r2SCAN+rVV10 gives monoclinic (P21/c) Hf0.5Zr0.5O2 with Y on 12.5% of the cation sites, Ce on 6.25% of the cation sites and compensating vacancies on 3.12% of the O sites (stress-free, one quasi-random Hf13Zr13Y4Ce2O62 cell) (remark: not checked against measurements; the monoclinic phase is strongly distorted) a VRH bulk modulus of 141 GPa and a Hill-averaged shear modulus of 76 GPa.

r2SCAN meta-GGA gives polar orthorhombic (Pca21) ZrO2 with La on 12.5% of the cation sites, Ti on 6.25% of the cation sites and compensating vacancies on 3.12% of the O sites (stress-free, one quasi-random Zr26La4Ti2O62 cell) (remark: not checked against measurements; the polar phase is strongly distorted) a VRH bulk modulus of 177 GPa and a Hill-averaged shear modulus of 65 GPa.

HSE06 hybrid DFT predicts that polar orthorhombic (Pca21) Hf0.5Zr0.5O2 with Lu on 6.25% of the cation sites and compensating vacancies on 1.56% of the O sites (stress-free, one quasi-random Hf15Zr15Lu2O63 cell) (remark: not checked against measurements) has a VRH bulk modulus of 210 GPa and a Hill-averaged shear modulus of 105 GPa.

r2SCAN meta-GGA predicts that cation–anion codoped Pca2₁ ZrO2 (V on 12.5% of cation sites, N on 6.25% of anion sites) (stress-free, one quasi-random Zr28V4O60N4 cell) (remark: not checked against measurements; the polar phase is strongly distorted; a more distorted form of the stress-free polar phase is lower) has a VRH bulk modulus of 177 GPa and a Hill-averaged shear modulus of 74 GPa.